Relaxed structures from a DFT study of Ti on In's site next to Zn on In's site in In2O3 (Ia-3)

They can include metastable forms and reference structures, such as a clean host or a free molecule. Learned potentials proposed many of the starting structures, and made any amorphous part.

A periodic cell (In62O96TiZn), relaxed in HSE06:
160
Lattice="-10.1395 0 10.1395 -10.1395 0 -10.1395 0 -10.1395 -10.1395" pbc="T T T"
In -10.545 -10.101 -17.799
O -9.009 -9.024 -16.792
O -11.85 -8.869 -16.41
In -10.173 -7.613 -15.589
In -7.62 -9.794 -15.209
O -13.64 -8.952 -14.083
O -9.033 -8.572 -14.031
O -11.25 -6.646 -14.039
O -6.257 -9.032 -13.631
In -9.797 -10.138 -12.677
In -12.674 -7.603 -12.676
In -7.598 -7.61 -12.672
In -10.478 -5.071 -12.679
O -11.33 -9.021 -11.705
O -8.935 -6.188 -11.707
O -14.091 -8.57 -11.328
O -6.158 -6.649 -11.321
O -11.698 -6.264 -11.264
O -11.252 -3.505 -11.338
O -8.565 -8.945 -11.249
O -3.903 -8.634 -11.224
In -10.131 -7.604 -10.484
Zn -2.461 -9.93 -10.339
In -12.674 -9.791 -10.137
In -7.585 -5.417 -10.137
In -12.672 -4.723 -10.145
In -15.21 -7.6 -9.791
In -5.014 -7.617 -9.77
In -10.159 -2.501 -9.803
O -11.731 -1.09 -9.07
O -6.585 -8.952 -9.017
O -16.777 -8.947 -9.015
O -13.636 -6.259 -9.021
O -8.575 -3.874 -9.031
O -14.092 -3.501 -8.952
O -11.252 -8.566 -8.944
O -8.998 -6.635 -8.947
O -3.357 -6.319 -8.929
O -1.213 -8.354 -8.822
O -14.018 -9.021 -8.567
O -16.401 -6.186 -8.568
O -6.203 -6.199 -8.576
O -11.334 -3.913 -8.577
O -8.963 -1.097 -8.58
O -3.857 -8.827 -8.251
Ti -2.549 -7.675 -7.68
In -10.486 -10.137 -7.6
In -5.423 -10.13 -7.569
In -17.755 -7.605 -7.607
In -12.675 -7.603 -7.601
In -7.594 -7.6 -7.602
In -14.86 -5.066 -7.603
In -9.799 -5.057 -7.612
In -4.693 -5.097 -7.574
In -12.687 -2.492 -7.64
In -7.614 -2.532 -7.612
O -1.253 -6.254 -6.727
O -8.951 -9.016 -6.638
O -11.333 -6.177 -6.643
O -16.408 -3.96 -6.633
O -6.261 -3.963 -6.64
O -14.034 -1.125 -6.642
O -16.351 -8.573 -6.254
O -3.869 -6.713 -6.301
O -14.098 -6.643 -6.253
O -9.034 -3.491 -6.27
O -11.27 -1.515 -6.282
O -11.715 -8.944 -6.179
O -6.215 -8.563 -6.241
O -18.741 -6.268 -6.19
O -8.575 -6.254 -6.193
O -13.635 -3.873 -6.196
O -3.501 -3.894 -6.182
O -6.649 -1.191 -6.191
In -10.143 -7.598 -5.411
In -15.211 -2.547 -5.412
In -5.078 -2.537 -5.417
In -7.615 -9.793 -5.056
In -12.681 -5.417 -5.063
In -2.517 -5.446 -5.1
In -17.752 -4.734 -5.071
In -7.609 -4.722 -5.07
In -12.697 -0.329 -5.089
In -15.209 -7.615 -4.712
In -5.053 -7.609 -4.741
In -10.152 -2.518 -4.741
O -16.779 -6.269 -3.954
O -6.632 -6.266 -3.962
O -11.71 -3.868 -3.961
O -1.563 -3.892 -3.968
O -8.58 -1.193 -3.956
O -13.64 -8.951 -3.915
O -9.03 -8.57 -3.87
O -11.267 -6.642 -3.871
O -16.324 -3.513 -3.873
O -6.191 -3.503 -3.877
O -14.098 -1.566 -3.879
O -3.96 -1.569 -3.892
O -6.261 -9.021 -3.497
O -14.015 -6.203 -3.485
O -3.873 -6.192 -3.527
O -19.082 -3.956 -3.504
O -8.953 -3.947 -3.513
O -11.342 -1.1 -3.521
In -9.803 -10.134 -2.521
In -12.678 -7.626 -2.486
In -7.608 -7.603 -2.53
In -15.549 -5.076 -2.531
In -10.486 -5.067 -2.544
In -5.414 -5.076 -2.543
In -17.743 -2.537 -2.535
In -12.674 -2.531 -2.537
In -7.609 -2.535 -2.534
In -2.544 -2.55 -2.547
In -14.868 -0.001 -2.53
In -4.711 -0.005 -2.496
O -8.954 -6.183 -1.567
O -14.007 -3.961 -1.557
O -3.874 -3.982 -1.571
O -16.401 -1.122 -1.562
O -6.273 -1.115 -1.561
O -11.314 -9.024 -1.516
O -6.185 -6.636 -1.194
O -11.251 -3.496 -1.195
O -19.159 -1.565 -1.198
O -9.026 -1.559 -1.194
O -8.575 -8.936 -1.098
O -11.713 -6.248 -1.122
O -16.77 -3.881 -1.115
O -6.634 -3.873 -1.117
O -13.643 -1.196 -1.11
O -3.503 -1.228 -1.142
In -10.171 -7.596 -0.33
In -15.205 -2.545 -0.339
In -5.06 -2.529 -0.349
In -7.605 -5.411 -0.004
In -12.655 -4.728 0.014
In -17.744 -0.343 -0.002
In -7.592 -0.343 0.006
In -10.135 -2.528 0.344
O -8.578 -3.88 1.117
O -11.709 -1.189 1.119
O -9.016 -6.642 1.182
O -14.093 -3.544 1.197
O -16.324 -1.571 1.193
O -6.175 -1.562 1.207
O -11.328 -3.937 1.571
O -8.941 -1.109 1.568
In -9.818 -5.089 2.526
In -12.677 -2.535 2.537
In -7.607 -2.539 2.537
In -15.559 0 2.536
O -14.022 -1.123 3.497
O -9.035 -3.514 3.873
O -11.26 -1.564 3.877
O -6.645 -1.195 3.967
In -12.68 -0.345 5.079
In -10.141 -2.534 5.414
O -8.579 -1.194 6.192
O -11.336 -1.116 6.639

A periodic cell (In62O96TiZn), relaxed in DD-r2SCAN (23.2% exact exchange):
160
Lattice="-10.079 0 10.079 -10.079 0 -10.079 0 -10.079 -10.079" pbc="T T T"
In -10.479 -10.041 -17.695
O -8.951 -8.974 -16.69
O -11.777 -8.816 -16.309
In -10.111 -7.571 -15.493
In -7.573 -9.737 -15.118
O -13.557 -8.897 -14.002
O -11.181 -6.606 -13.954
O -8.982 -8.521 -13.944
O -6.222 -8.983 -13.549
In -12.599 -7.558 -12.6
In -7.551 -7.566 -12.596
In -10.415 -5.041 -12.603
O -11.264 -8.97 -11.636
O -8.88 -6.148 -11.637
O -14.009 -8.519 -11.263
O -6.118 -6.61 -11.256
O -11.181 -3.485 -11.272
O -8.514 -8.89 -11.179
O -3.883 -8.578 -11.164
O -11.628 -6.229 -11.194
In -10.07 -7.559 -10.42
Zn -2.455 -9.858 -10.257
In -12.598 -9.734 -10.077
In -7.54 -5.384 -10.076
In -12.595 -4.696 -10.084
In -15.119 -7.556 -9.733
In -4.985 -7.571 -9.714
In -10.099 -2.485 -9.745
O -16.676 -8.893 -8.964
O -6.548 -8.896 -8.967
O -13.554 -6.226 -8.97
O -8.524 -3.848 -8.981
O -11.662 -1.089 -9.016
O -11.181 -8.515 -8.889
O -8.948 -6.596 -8.892
O -3.34 -6.281 -8.878
O -14.01 -3.482 -8.895
O -1.202 -8.314 -8.774
O -13.931 -8.971 -8.516
O -6.17 -6.159 -8.525
O -16.305 -6.147 -8.517
O -11.269 -3.894 -8.525
O -8.906 -1.088 -8.528
O -3.829 -8.787 -8.223
In -10.422 -10.077 -7.555
In -17.649 -7.561 -7.561
In -12.599 -7.558 -7.555
In -7.549 -7.556 -7.557
Ti -2.533 -7.626 -7.629
In -14.771 -5.037 -7.558
In -9.741 -5.027 -7.567
In -12.611 -2.477 -7.594
In -7.568 -2.517 -7.566
In -5.387 -10.07 -7.528
In -4.667 -5.066 -7.529
O -1.247 -6.216 -6.69
O -8.894 -8.966 -6.599
O -11.268 -6.138 -6.603
O -16.311 -3.941 -6.594
O -6.226 -3.943 -6.601
O -13.947 -1.115 -6.601
O -3.848 -6.679 -6.269
O -16.25 -8.522 -6.219
O -6.172 -8.513 -6.208
O -14.017 -6.604 -6.219
O -8.523 -6.22 -6.154
O -13.552 -3.847 -6.156
O -8.982 -3.471 -6.234
O -11.198 -1.506 -6.246
O -6.609 -1.188 -6.151
O -11.644 -8.889 -6.139
O -18.63 -6.234 -6.149
O -3.481 -3.871 -6.142
In -10.082 -7.553 -5.378
In -15.119 -2.532 -5.379
In -5.047 -2.522 -5.382
In -2.501 -5.411 -5.068
In -12.62 -0.328 -5.057
In -7.569 -9.736 -5.027
In -12.605 -5.385 -5.032
In -17.646 -4.708 -5.041
In -7.564 -4.696 -5.04
In -15.117 -7.571 -4.684
In -5.023 -7.565 -4.713
In -10.091 -2.504 -4.714
O -13.557 -8.896 -3.896
O -16.679 -6.235 -3.933
O -6.592 -6.232 -3.942
O -1.554 -3.866 -3.946
O -11.639 -3.843 -3.94
O -6.151 -3.483 -3.852
O -14.016 -1.558 -3.853
O -3.938 -1.56 -3.863
O -8.528 -1.189 -3.935
O -8.978 -8.52 -3.845
O -11.196 -6.603 -3.845
O -16.224 -3.492 -3.848
O -6.225 -8.971 -3.476
O -13.928 -6.163 -3.464
O -3.847 -6.152 -3.508
O -18.966 -3.936 -3.483
O -8.897 -3.927 -3.491
O -11.276 -1.091 -3.499
In -9.747 -10.074 -2.505
In -12.6 -7.582 -2.471
In -7.562 -7.558 -2.516
In -15.455 -5.046 -2.517
In -10.422 -5.038 -2.528
In -5.379 -5.045 -2.527
In -17.636 -2.522 -2.52
In -12.598 -2.516 -2.521
In -7.563 -2.521 -2.518
In -2.527 -2.53 -2.528
In -14.779 -0.002 -2.515
In -9.738 0.001 -2.521
In -4.681 -0.004 -2.479
O -8.897 -6.144 -1.558
O -3.847 -3.96 -1.562
O -16.304 -1.113 -1.553
O -6.237 -1.106 -1.552
O -11.25 -8.975 -1.505
O -13.921 -3.941 -1.548
O -6.144 -6.597 -1.189
O -11.181 -3.475 -1.189
O -19.047 -1.557 -1.192
O -8.974 -1.551 -1.189
O -8.523 -8.881 -1.089
O -11.642 -6.212 -1.112
O -16.669 -3.857 -1.106
O -6.593 -3.849 -1.107
O -13.56 -1.191 -1.1
O -3.479 -1.218 -1.125
In -10.11 -7.554 -0.327
In -15.114 -2.53 -0.336
In -5.028 -2.513 -0.346
In -7.559 -5.38 -0.005
In -12.58 -4.7 0.014
In -17.637 -0.341 -0.002
In -7.547 -0.341 0.006
In -10.074 -2.513 0.342
O -8.526 -3.855 1.108
O -11.639 -1.185 1.11
O -8.965 -6.604 1.178
O -14.012 -3.522 1.192
O -16.223 -1.563 1.189
O -6.135 -1.553 1.202
O -11.263 -3.917 1.563
O -8.885 -1.101 1.56
In -9.758 -5.059 2.51
In -12.601 -2.521 2.522
In -7.561 -2.525 2.522
In -15.465 -0.001 2.522
O -13.936 -1.115 3.477
O -8.984 -3.495 3.847
O -11.19 -1.556 3.853
O -6.604 -1.191 3.945
In -12.604 -0.343 5.049
In -10.08 -2.52 5.382
O -8.527 -1.189 6.152
O -11.269 -1.107 6.599

A periodic cell (In62O96TiZn), relaxed in r2SCAN:
160
Lattice="-10.1569 0 10.1569 -10.1569 0 -10.1569 0 -10.1569 -10.1569" pbc="T T T"
In -10.562 -10.117 -17.833
O -9.023 -9.042 -16.821
O -11.871 -8.885 -16.436
In -10.191 -7.629 -15.615
In -7.632 -9.812 -15.235
O -13.661 -8.967 -14.108
O -9.049 -8.585 -14.053
O -11.268 -6.659 -14.062
O -6.268 -9.051 -13.652
In -9.813 -10.156 -12.698
In -12.696 -7.616 -12.697
In -7.61 -7.624 -12.693
In -10.495 -5.08 -12.701
O -11.35 -9.038 -11.727
O -8.949 -6.197 -11.728
O -11.269 -3.51 -11.358
O -8.579 -8.96 -11.268
O -14.116 -8.583 -11.349
O -6.165 -6.664 -11.342
O -11.719 -6.276 -11.281
O -3.902 -8.652 -11.239
In -10.148 -7.617 -10.502
Zn -2.472 -9.94 -10.344
In -12.695 -9.808 -10.155
In -7.597 -5.427 -10.154
In -12.693 -4.731 -10.162
In -15.236 -7.614 -9.808
In -5.021 -7.63 -9.788
In -10.178 -2.503 -9.82
O -11.759 -1.087 -9.09
O -16.807 -8.962 -9.032
O -6.599 -8.966 -9.036
O -11.269 -8.58 -8.959
O -9.015 -6.648 -8.962
O -13.657 -6.272 -9.037
O -8.59 -3.879 -9.05
O -14.117 -3.506 -8.965
O -3.363 -6.329 -8.946
O -1.21 -8.374 -8.844
O -14.041 -9.038 -8.58
O -16.43 -6.196 -8.581
O -6.214 -6.21 -8.59
O -11.355 -3.918 -8.59
O -8.978 -1.098 -8.593
O -3.861 -8.856 -8.28
Ti -2.552 -7.688 -7.693
In -12.709 -2.494 -7.653
In -10.504 -10.155 -7.613
In -5.431 -10.149 -7.587
In -17.785 -7.619 -7.619
In -12.696 -7.616 -7.613
In -7.606 -7.615 -7.616
In -14.885 -5.076 -7.616
In -9.816 -5.066 -7.626
In -4.701 -5.107 -7.585
In -7.627 -2.537 -7.626
O -8.965 -9.033 -6.651
O -1.256 -6.265 -6.742
O -11.353 -6.186 -6.655
O -6.273 -3.972 -6.654
O -14.057 -1.125 -6.653
O -16.436 -3.97 -6.646
O -16.377 -8.587 -6.265
O -6.222 -8.579 -6.255
O -14.124 -6.656 -6.264
O -3.876 -6.73 -6.314
O -9.051 -3.497 -6.282
O -11.286 -1.518 -6.295
O -11.736 -8.959 -6.188
O -18.772 -6.281 -6.198
O -8.588 -6.267 -6.204
O -13.655 -3.878 -6.205
O -3.506 -3.901 -6.191
O -6.662 -1.195 -6.2
In -10.16 -7.611 -5.421
In -15.236 -2.552 -5.421
In -5.087 -2.542 -5.425
In -7.628 -9.811 -5.065
In -2.519 -5.455 -5.109
In -12.702 -5.427 -5.071
In -17.783 -4.743 -5.08
In -7.622 -4.731 -5.079
In -12.717 -0.329 -5.097
In -5.061 -7.622 -4.75
In -10.169 -2.523 -4.75
In -15.234 -7.63 -4.719
O -16.808 -6.282 -3.962
O -6.644 -6.278 -3.971
O -11.731 -3.874 -3.969
O -1.567 -3.898 -3.975
O -8.593 -1.197 -3.964
O -13.66 -8.967 -3.921
O -9.047 -8.584 -3.876
O -11.285 -6.657 -3.876
O -16.351 -3.518 -3.879
O -6.2 -3.508 -3.883
O -14.122 -1.57 -3.884
O -3.968 -1.573 -3.895
O -6.271 -9.038 -3.503
O -14.036 -6.214 -3.488
O -3.878 -6.2 -3.533
O -19.114 -3.965 -3.509
O -8.967 -3.956 -3.518
O -11.362 -1.102 -3.526
In -9.822 -10.152 -2.524
In -12.697 -7.642 -2.489
In -7.62 -7.616 -2.536
In -15.575 -5.086 -2.536
In -10.503 -5.077 -2.547
In -5.422 -5.084 -2.547
In -2.548 -2.552 -2.549
In -17.773 -2.542 -2.54
In -12.695 -2.536 -2.541
In -7.622 -2.541 -2.538
In -14.893 -0.002 -2.534
In -4.717 -0.005 -2.497
O -8.967 -6.194 -1.571
O -14.03 -3.969 -1.561
O -3.879 -3.989 -1.574
O -16.429 -1.123 -1.567
O -6.283 -1.117 -1.564
O -11.338 -9.047 -1.513
O -6.193 -6.649 -1.197
O -11.269 -3.502 -1.197
O -19.193 -1.57 -1.2
O -9.042 -1.564 -1.197
O -8.587 -8.952 -1.1
O -11.732 -6.26 -1.121
O -16.799 -3.888 -1.116
O -6.646 -3.88 -1.118
O -13.664 -1.199 -1.111
O -3.502 -1.227 -1.135
In -10.187 -7.613 -0.33
In -15.231 -2.55 -0.339
In -5.068 -2.533 -0.35
In -7.618 -5.422 -0.004
In -12.678 -4.737 0.014
In -17.774 -0.344 -0.002
In -7.605 -0.344 0.006
In -10.152 -2.533 0.345
O -8.592 -3.887 1.119
O -11.731 -1.193 1.12
O -9.032 -6.656 1.185
O -14.12 -3.549 1.201
O -16.351 -1.576 1.196
O -6.185 -1.567 1.209
O -11.349 -3.946 1.575
O -8.956 -1.111 1.573
In -9.835 -5.098 2.531
In -12.7 -2.54 2.542
In -7.62 -2.545 2.542
In -15.586 0 2.541
O -14.045 -1.124 3.503
O -9.052 -3.52 3.879
O -11.279 -1.569 3.884
O -6.657 -1.199 3.975
In -12.702 -0.346 5.088
In -10.159 -2.539 5.424
O -8.593 -1.197 6.202
O -11.356 -1.117 6.652
